Calculated properties

With HSE, we obtain for Al replacing Sn (next to 2 S and 4 Se) in Pb₅Sn₃SSe₇ (Pm) (1/6 substitution) a calculated widest gap in the density of states around EF of 0.544 eV and a calculated E_LUMO − E_HOMO of 0.000 eV.
With TM, we obtain for a (110)-oriented surface of GaGe₂Bi (I4̄2d) (10.6 Å thick layer) a near-Fermi-level density of states (DOS, window half-width ≈ 0.2 eV) of 0.202 states/eV per atom.
Calculations on a (110)-oriented surface of Ti₄FePd₃ (P4/mmm) (6.0 Å thick layer) with LDA yield a work function Φ of 3.97 eV.
With HSE, we obtain for K5RbBr6 (Cm) a θD from elastic constants of 156.9 K.
With SevenNet-l3i5+D3(BJ) (machine-learned potential), we obtain for Sn3S5Se (P31m) a B0 of 33 GPa.
With HSE, we obtain for a (101̄1)-oriented surface of W₄Ni₉ (R3̄m) (11.8 Å thick layer) a work function Φ of 4.59 eV.
Calculations on Ti replacing Ta in hexagonal tantalum diboride (1/8 substitution) with TM yield a near-Fermi-level density of states (DOS, window half-width ≈ 0.4 eV) of 0.303 states/eV per atom.
With GGA-PBEsol, we obtain for Y₆Rh₄Zn₅Au (Amm2) (remark: doubtful) an alloy formation enthalpy from the P6̄2m parent compounds Y₃Rh₂Au₃ and Y₃Rh₂Zn₃ of -4.280 meV atom⁻¹.